Computed values

Q: What does LDA give for AlAs₃In₂ (112̄0) (P3m1, #156) (t_film = 6.4 Å)?
A: The VBM depth below vacuum is 5.31 eV.

Task: estimate the PBE+D3(BJ) result for a two-dimensional (2D) nanosheet of Hf₂S₆Sn (C2/m, #12) (thickness 1 layer).
Answer: VBM depth below vacuum 6.52 eV

Q: What does r2SCAN give for a neutral N interstitial in Hf3Zr2N5 (C2/m) (30-atom cell, from the pure elements) (remark: doubtful)?
A: The ΔEf is 2.46 eV.

Task: estimate the PET-OMat-S (machine-learned potential) result for CdPb₃Te₄ (C2/m, #12).
Answer: Hill-averaged shear modulus GH 14.58 GPa, E_Hill 38.88 GPa, Poisson's ratio (Voigt–Reuss–Hill average) 0.334, polycrystalline P-wave velocity 2.761 km/s, polycrystalline transverse sound velocity 1.380 km/s and elastic-constant Debye temperature TD 142.6 K

Task: estimate the LDA result for the (001) surface of AuBe (P213) (9.3 Å film) (remark: doubtful: it includes the strain energy of another functional's geometry).
Answer: E_surf 1.49 J m-2

Q: What does r2SCAN give for rock salt AgCl (001) (t_film = 10.9 Å)?
A: The E_surf is 0.22 J m-2.

Task: estimate the PBE result for CdPbTe₂ (112̄0) (R3̄m, #166) (t_film = 9.0 Å).
Answer: mean nearest-neighbor separation 2.875 Å, distance between the top and bottom atomic planes of the slab 7.690 Å and shortest interatomic distance d_min 2.793 Å

Q: What does PBE give for cubic H₃La?
A: The formation energy from the elements is -0.57 eV atom⁻¹.

Task: estimate the PBE+D3(BJ) result for CuSnO2 (P4mm).
Answer: cell parameter a 3.858 Å, c lattice constant 4.044 Å, density 5.909 g/cm^3, mean nearest-neighbor separation 2.035 Å and average layer-to-layer distance 4.044 Å

Task: estimate the HSE06@PBE result for Ag₂AlGaO₄ (P3̄m1, #164).
Answer: calculated direct band gap 3.576 eV

Task: estimate the EAM (force field) result for AgW₄ (Fmmm, #69) (remark: without LO-TO splitting).
Answer: highest-frequency Γ mode without LO–TO splitting 227 cm⁻¹

Task: estimate the r2SCAN+D3(BJ) result for ferroelectric LiO₃Ta (112̄0) (R3c, #161) (t_film = 7.7 Å).
Answer: VBM depth below vacuum 7.35 eV

Task: estimate the PBEsol result for a Cd dopant on an In site in HgIn₂ (I4/mmm, #139) (5.56% Cd-doped).
Answer: cell parameter a 3.504 Å, c lattice constant 12.01 Å, average distance from the dopant site to its 12 nearest neighbors 3.284 Å and volume change per atom -0.277 %

Task: estimate the PBE+D3(BJ) result for a Ta dopant on a Ti site (site 2 of 2) in HfSe₁₀Ti₄ (P3̄m1, #164) (site fraction 1/12).
Answer: cell parameter a 3.532 Å, c lattice constant 29.52 Å, average distance from the dopant site to its 6 nearest neighbors 2.585 Å and volume change per atom 0.198 %

Task: estimate the rev-vdW-DF2 result for a two-dimensional (2D) nanosheet of BiSbSnTe₄ (R3m, #160) (thickness 1 layer).
Answer: cleavage energy 0.32 J m-2

Task: estimate the PBE result for a neutral vacant Se site in B₂CSe (R3m, #160) (28 atoms/cell).
Answer: calculated max. energy gap near EF 1.482 eV and calculated occupied-unoccupied gap 1.482 eV

Q: What does r2SCAN give for the (001) surface of Mg3Zn2O5 (Immm) (15.1 Å film)?
A: The conduction band minimum below the vacuum level is 4.12 eV.

Q: What does PET-OMat-S (machine-learned potential) give for Ti2HfCN2 (Imm2)?
A: The Hill-averaged shear modulus GH is 162.5 GPa and the E_Hill is 400.9 GPa.

Q: What does PW91 give for the (010) surface of HfTi3N4 (C2/m) (7.7 Å film)?
A: The DOS within ~0.2 eV of EF is 0.568 states/eV per atom.

Q: What does PBE give for Ge substituting for P (site 1 of 2) in LaYP2O8 (I-4m2) (25% Ge)?
A: The total spin magnetic moment of the cell is 0.995 μB and the largest local magnetic moment (spin contribution) is 0.107 μB.

Task: estimate the LDA result for As₂BaCr₂ (101) (I4/mmm, #139) (t_film = 11.5 Å) (remark: not the ground state).
Answer: net spin moment 1.00 μB/atom

Task: estimate the PBEsol result for C₂NbTi (R3̄m, #166) (remark: doubtful: it includes the strain energy of another functional's geometry).
Answer: formation energy from the elements -0.81 eV atom⁻¹

Task: estimate the rev-vdW-DF2 result for a two-dimensional (2D) nanosheet of S₂Se₄W₃ (remark: doubtful: the cell and its end members may not have kept one structure).
Answer: alloy formation energy referenced to the corresponding WS₂ and WSe₂ sheets -2.053 meV/atom

Q: What does PBE+D3(BJ) give for N₂SiZn (112̄0) (R3̄m, #166) (t_film = 8.5 Å)?
A: The VBM depth below vacuum is 5.36 eV.